CH3C(CH3)NCH adsorbed on Al-terminated NiAl(100) | rev-vdW-DF2 | shortest C–Al bond length between adsorbate and surface 2.03 Å | shortest N–Al bond length between adsorbate and surface 2.04 Å | r$_{max}$(C–N), adsorbate-internal bonds 1.45 Å | longest C–C bond in the adsorbed species 1.50 Å